[rSCAN] Ti3Ru2Ir (I4/mmm, No. 139), I4/mmm-ordered, unlike-pair fraction 67%: theoretical bandgap = 0.0 eV
[LDA] K4NaLiB2P4 (Cm, No. 8), external pressure of 2 GPa: volume = 22 Å³/atom